Computed values

At the ωB97M-V/SMD//B3LYP-D4 level, HO2⁻ oxidation of the germanium–hydrogen bond of GeH(GeH3)2-H, a cluster representing germanium, in aqueous medium (no further explicit waters, etchant at 1 mol/L, one-step oxidation) (remark: this method missed its lab check; B3LYP-D4 and ωB97M-V disagree, so the saddle may be misplaced; probably too high, as this functional overestimates saddles with a long O-O bond; with so few waters the separated reactants lie too high, so the etchant seems too reactive; ωB97M-V's barriers for Ge and SiGe are far above those from measured etch rates) shows a Gibbs energy barrier at 25 °C (largest rise from the reactants or any minimum reached first) of 113.7 kJ/mol, a log10 of the Eyring rate per bond in s⁻¹ (25 °C, 1 mol/L of etchant) of -7.1 and a log10 of the second-order Eyring rate constant per bond in L mol⁻¹ s⁻¹ (25 °C, dilute limit) of -7.1.
At the RPBE//rev-vdW-DF2 level, Ru(chd) adsorbed on Ru(0001) precovered with 7.5 CO per nm² (1.59 nm² cell, chd: 1,3-cyclohexadiene) (remark: the same calculation in rev-vdW-DF2 missed its lab check on clean surfaces) shows a formation energy (against Ru(s), CH4(g) and H2(g)) of 8.32 eV.
At the rev-vdW-DF2 level, subsurface O_i in CuAl2(001) (θ phase, Al termination) (4 O* per cell, areal density 5.5 nm⁻², weakest-binding one moved to its minimum-energy site in the first 2.15 Å under the surface, other O* staying adsorbed) shows a largest displacement of a host atom (in the cell, from all its O atoms together) of 0.69 Å and a strain energy of the host lattice (in the cell, from all its O atoms together) of 0.84 eV.
According to r²SCAN + a Boltzmann size-effect model, L12 Al3Sc (J ∥ [10-1] on (111), single crystal, Fuchs-Sondheimer-type diffuse surfaces with p = 0) (remark: not checked against measurements; its bulk resistivity comes from a calculation that missed its lab check) has a thin-film resistivity at 295 K (5 nm thick) of 14.4 μΩ cm, a thin-film resistivity at 295 K (10 nm thick) of 10.8 μΩ cm and a thin-film resistivity at 295 K (20 nm thick) of 8.61 μΩ cm.
According to DFT (PBEsol), vacancy-assisted diffusion of substitutional Pt on Nb sites in Nb (Im-3m) (path: the lowest for long-range travel) (remark: this method makes the host too soft in shear; an unconfirmed saddle; this method missed its lab check) has a migration barrier at a hydrostatic volume change of -1.5% of 1.514 eV, a migration barrier at a hydrostatic volume change of +1.5% of 1.484 eV, a migration barrier at -2% biaxial strain in the (110) plane in the most favourable orientation of 1.406 eV, a migration barrier at +2% biaxial strain in the (110) plane in the most favourable orientation of 1.425 eV, a migration barrier at -1% strain under uniaxial stress along [100] in the most favourable orientation of 1.500 eV and a migration barrier at +1% strain under uniaxial stress along [100] in the most favourable orientation of 1.503 eV.
According to r²SCAN+rVV10, a free-standing (101) slab of tetragonal (P42/nmc) HfO2 with 5 cation layers (indexed with a = 3.6 Å, b = 3.6 Å, c = 5.2 Å, no adsorbates) (remark: not checked against measurements) has an energy of the crystal that it was cut from relative to the bulk monoclinic (P21/c) phase of 127.8 meV per cation.
At the PBEsol ΔSCF on r²SCAN geometries level, the H interstitial in diamond-cubic Ge (at the measured lattice, charge -1, atom: Ge with 1 H at 1.66 Å and 4 Ge at 2.43 to 2.74 Å, 1.7 Å from the defect) (remark: such values missed their lab check; one k-point can split like atoms by about 0.3 eV) shows a core-level Ge 2p binding-energy shift (relative to the perfect crystal) of -0.44 eV.
According to DFT (PBEsol), the bcc Mo(110) / D513 Ni2Al3(11-20) junction (listed from the bottom up, matched at 9:2 surface cells, strained by up to 1.9%, each crystal's close-packed rows turned from the last one's by 12°) (remark: the same calculation in r2SCAN missed its lab check; an idealized interface) has a work of adhesion (between the lower Mo and the upper Ni2Al3) of 3.87 J/m².
According to LAK + Boltzmann transport with a constant relaxation time, YIr4B4 (P42/n) (crystal structure from r2SCAN) (remark: the same calculation in r2SCAN missed its lab check on Hall coefficients for a constant mean free path; so anisotropic that a polycrystal's value can lie far from the mean) has an ordinary weak-field Hall coefficient at 295 K (negative if electron-like) (field along a) of 6.03 ×10⁻¹⁰ m³/C, an ordinary weak-field Hall coefficient at 295 K (negative if electron-like) (field along c) of -5.59 ×10⁻¹⁰ m³/C and an ordinary weak-field Hall coefficient at 295 K (negative if electron-like) (averaged over directions) of 2.15 ×10⁻¹⁰ m³/C.
According to r²SCAN-D4//ωB97X-D3(BJ), the gas-phase dissociative electron attachment e⁻ + SiH(NHtBu)2 → SiH(NHtBu) + NHtBu⁻ (remark: not checked against measurements) has a thermochemical threshold energy at 0 K of 1.90 eV.
According to HSE06-D3(BJ)//r²SCAN+rVV10, the reaction O-Ru(C5H5)(CO)2* + H2O → O-Ru(OH)(CO)2* + CpH (co-reactant's ligand exchange; following O-H* + RuCpEt(CO)2 → O-Ru(C5H5)(CO)2* + C2H6; the grafted Ru is bonded to one O of the surface) on α-cristobalite SiO2(101) with 4.9 single silanols per nm² (1.63 nm² cell) (remark: not checked against measurements) has an adsorption energy before reaction (negative if bound) of -0.66 eV, a reaction energy (from the separated reactants to the separated products) of 2.46 eV, a reaction energy (from the separated reactants to the separated products, at the best site found) of 1.60 eV, a reaction energy (from the separated reactants to the adsorbed products, before desorption) of 0.85 eV and a desorption energy of the gaseous product of 1.62 eV.
At the DFT-LDA level, tellurium-doped HfO2, antipolar orthorhombic phase (Pbca), dopant concentration 3.12% of cation sites (0 GPa, Hf31TeO64 quasirandom supercell, single configuration) (remark: not checked against measurements) shows an energy relative to the polar Pca21 phase of -15.5 meV per formula unit.
According to r2SCAN meta-GGA, an O atom (bonded to 1 In, 2 Ga and 1 Zn; 3.93 Å from the defect) at interstitial H (charge +1; as a hydroxyl; nearest metals Zn at 2.6 Å, In at 2.7 Å, In at 2.8 Å, Ga at 3.2 Å and Ga at 3.2 Å) in InGaZnO4 (amorphous, low density, 5.53 g/cm³) (remark: such values missed their lab check; a learned potential made the glass; includes a lasting rearrangement of the glass) has a quadrupole coupling C_Q of ¹⁷O of 2.39 MHz and a field-gradient asymmetry η of 0.09.
At the HSE06+rVV10 on r²SCAN+rVV10 geometries level, one Re atom on unsupported perfect graphene (remark: not checked against measurements; assumes that the spin changes freely) shows a barrier to pass through the sheet from where it lands of 6.29 eV.
At the transition-state theory on PBE0-D3(BJ) level, the gas-phase reaction Sb(NiPr2)3 → Sb(NHiPr)(NiPr2)2 + propene (remark: not checked against measurements) shows a log10 of the high-pressure rate constant in s⁻¹ (200 °C) of -15.8, a log10 of the high-pressure rate constant in s⁻¹ (300 °C) of -10.7 and a log10 of the high-pressure rate constant in s⁻¹ (400 °C) of -7.1.
According to scalar-relativistic r²SCAN, an isolated pair of neutral P and Fe atoms (lowest electronic state found, spin-unrestricted) has an expectation value of S² (1.1 Å apart) of 0.75, an expectation value of S² (1.2 Å apart) of 3.76, an expectation value of S² (1.3 Å apart) of 0.76, an expectation value of S² (1.4 Å apart) of 0.78, an expectation value of S² (1.5 Å apart) of 0.81 and an expectation value of S² (1.6 Å apart) of 0.90.